Computed values

Compound; Symmetry; Theory; Nearest neighbours (Zr–O) [Å]; Nearest neighbours (Bi–O) [Å]; Nearest neighbours (Cu–Se) [Å]
Bi2Cu2ZrO4Se2; I4/mmm; r2SCAN; 2.26; 2.30; 2.49